Calculated properties

When the (110) facet of L21 FeCo$_{2}$Ge (thickness t = 4.0 Å) is calculated with GGA-PBEsol, the surface formation energy is 2.0 J/m^2.